{"formula": "YSF", "sg": "P4/nmm, no. 129", "case": "on the lattice of NdSF", "xc": "HSE06", "calculated minimum direct energy gap [eV]": 2.451, "50th-percentile optical transition energy [eV]": 6.844}
{"formula": "LaScAl2O6", "sg": "P-3m1, no. 164", "case": "+0.5% uniaxial strain along [11-20]", "xc": "GW (G0W0@r²SCAN)", "calculated band-gap energy [eV]": 5.4}
{"formula": "Cu2MnCl4", "sg": "I-4", "xc": "HSE06", "D_calc [g/cm^3]": 3.265, "average nearest-neighbour interatomic distance [angstrom]": 2.356, "lattice constant a [angstrom]": 5.473, "unit-cell edge length c [angstrom]": 11.00, "average nearest-neighbor distance at the 4-coordinate Cu site [angstrom]": 2.352}
{"formula": "CaAg2S2", "sg": "P-3m1", "case": "at 20 GPa", "xc": "HSE03", "calculated band-gap energy [eV]": 2.0}